(10-10)-oriented hexagonal BaCu2Si surface (P63/mmc), d_slab = 7.2 Å by DFT-HSE06 (remark: doubtful) => near-Fermi-level density of states (DOS, window half-width ≈ 0.2 eV) 0.231 states/eV per atom
(11-20)-oriented rhombohedral RbNaTlBi surface (R3m), d_slab = 5.3 Å by DFT (LDA) => electron affinity χ 1.60 eV